When CaGaIrO$_{6}$ (P-31c) is calculated with r²SCAN, the single-axis rms displacement u$_{rms}$ (Ca, 298 K) is 0.091 angstrom, the single-axis rms displacement u$_{rms}$ (Ga, 298 K) is 0.089 angstrom, the single-axis rms displacement u$_{rms}$ (Ir, 298 K) is 0.072 angstrom and the single-axis rms displacement u$_{rms}$ (O, 298 K) is 0.093 angstrom.
When BO$_{9}$Tb$_{3}$W (P6$_{3}$) is calculated with r²SCAN, the single-axis rms displacement u$_{rms}$ (Tb, 298 K) is 0.066 angstrom, the single-axis rms displacement u$_{rms}$ (W, 298 K) is 0.057 angstrom, the single-axis rms displacement u$_{rms}$ (B, 298 K) is 0.071 angstrom and the single-axis rms displacement u$_{rms}$ (O, 298 K) is 0.082 angstrom.
When TmZn2 (Imma) is calculated with r²SCAN, the single-axis rms displacement u$_{rms}$ (Tm, 298 K) is 0.087 angstrom and the single-axis rms displacement u$_{rms}$ (Zn, 298 K) is 0.093 angstrom.
We ran r²SCAN on Zn3ScAlO6 (R3m) and found that its single-axis rms displacement u$_{rms}$ (Zn, 298 K) is 0.080 angstrom, its single-axis rms displacement u$_{rms}$ (Sc, 298 K) is 0.068 angstrom, its single-axis rms displacement u$_{rms}$ (Al, 298 K) is 0.064 angstrom and its single-axis rms displacement u$_{rms}$ (O, 298 K) is 0.074 angstrom.
When F$_{6}$InNi (P-1) is calculated with r2SCAN+U, the single-axis rms displacement u$_{rms}$ (Ni, 298 K) is 0.080 angstrom, the single-axis rms displacement u$_{rms}$ (In, 298 K) is 0.087 angstrom and the single-axis rms displacement u$_{rms}$ (F, 298 K) is 0.114 angstrom.
We ran r²SCAN on Ba$_{2}$O$_{6}$TeZn (Fm-3m) and found that its single-axis rms displacement u$_{rms}$ (Ba, 298 K) is 0.074 angstrom, its single-axis rms displacement u$_{rms}$ (Zn, 298 K) is 0.083 angstrom, its single-axis rms displacement u$_{rms}$ (Te, 298 K) is 0.055 angstrom and its single-axis rms displacement u$_{rms}$ (O, 298 K) is 0.087 angstrom.
We ran r2SCAN+U on LiNiO$_{2}$ (C2/m) and found that its single-axis rms displacement u$_{rms}$ (Li, 298 K) is 0.112 angstrom, its single-axis rms displacement u$_{rms}$ (Ni, 298 K) is 0.057 angstrom and its single-axis rms displacement u$_{rms}$ (O, 298 K) is 0.071 angstrom.
We ran r²SCAN on Lu6Ge4O17 (P2/c) and found that its single-axis rms displacement u$_{rms}$ (Lu, 298 K) is 0.070 angstrom, its single-axis rms displacement u$_{rms}$ (Ge, 298 K) is 0.065 angstrom and its single-axis rms displacement u$_{rms}$ (O, 298 K) is 0.089 angstrom.
We ran r²SCAN on GeNa$_{5}$P$_{3}$ (P2$_{1}$/c) and found that its single-axis rms displacement u$_{rms}$ (Na, 298 K) is 0.156 angstrom, its single-axis rms displacement u$_{rms}$ (Ge, 298 K) is 0.098 angstrom and its single-axis rms displacement u$_{rms}$ (P, 298 K) is 0.111 angstrom.
When B$_{4}$O$_{12}$Sc$_{3}$Sr (R32) is calculated with r²SCAN, the single-axis rms displacement u$_{rms}$ (Sr, 298 K) is 0.097 angstrom, the single-axis rms displacement u$_{rms}$ (Sc, 298 K) is 0.077 angstrom, the single-axis rms displacement u$_{rms}$ (B, 298 K) is 0.078 angstrom and the single-axis rms displacement u$_{rms}$ (O, 298 K) is 0.096 angstrom.
When Ca5MnS6 (C2/m) is calculated with r²SCAN, the single-axis rms displacement u$_{rms}$ (Ca, 298 K) is 0.089 angstrom, the single-axis rms displacement u$_{rms}$ (Mn, 298 K) is 0.126 angstrom and the single-axis rms displacement u$_{rms}$ (S, 298 K) is 0.089 angstrom.
When C15 Mo$_{2}$Zr (Fd-3m) is calculated with r²SCAN, the single-axis rms displacement u$_{rms}$ (Zr, 298 K) is 0.067 angstrom and the single-axis rms displacement u$_{rms}$ (Mo, 298 K) is 0.063 angstrom.
When OSr$_{2}$Te (P4/nmm) is calculated with r2SCAN+rVV10, the single-axis rms displacement u$_{rms}$ (Sr, 298 K) is 0.105 angstrom, the single-axis rms displacement u$_{rms}$ (O, 298 K) is 0.099 angstrom and the single-axis rms displacement u$_{rms}$ (Te, 298 K) is 0.107 angstrom.
We ran r²SCAN on Ba4Ru3O10 (Cmce) and found that its single-axis rms displacement u$_{rms}$ (Ba, 298 K) is 0.090 angstrom, its single-axis rms displacement u$_{rms}$ (Ru, 298 K) is 0.063 angstrom and its single-axis rms displacement u$_{rms}$ (O, 298 K) is 0.097 angstrom.
We ran r²SCAN on Ag6GeO4(SO4) (I41/amd) and found that its single-axis rms displacement u$_{rms}$ (Ag, 298 K) is 0.117 angstrom, its single-axis rms displacement u$_{rms}$ (Ge, 298 K) is 0.088 angstrom, its single-axis rms displacement u$_{rms}$ (S, 298 K) is 0.095 angstrom and its single-axis rms displacement u$_{rms}$ (O, 298 K) is 0.122 angstrom.
When LaMgSi$_{2}$ (I4$_{1}$/amd) is calculated with r²SCAN, the single-axis rms displacement u$_{rms}$ (La, 298 K) is 0.074 angstrom, the single-axis rms displacement u$_{rms}$ (Mg, 298 K) is 0.096 angstrom and the single-axis rms displacement u$_{rms}$ (Si, 298 K) is 0.083 angstrom.